Simulation summary

| Formula | Symmetry | System | Theory | Remark | Largest spin moment on one atom [μB] |
|---|---|---|---|---|---|
| monoclinic Fe2Pd8Ag intermetallic | C2/m | (100) facet, 6.6 Å thick film | PBEsol | doubtful: the result may have an error that comes from the set-up or the analysis | 3.396 |